First-principles data

compound	system	functional	remark	effective U for charge state -1 [eV]
oxygen interstitial close to the amorphous HfO2/amorphous InGaZn4O7 interface	0.5 Å inside a-InGaZn4O7 from interface 1, coordinated by 2 O (q = +2) or by 2 Hf and 1 Zn (q = -2)	TASK	one site in one model; includes a wider rearrangement of the stack; the defect moves or rebonds away from this site; the same calculation in HSE06 missed its lab check	-0.06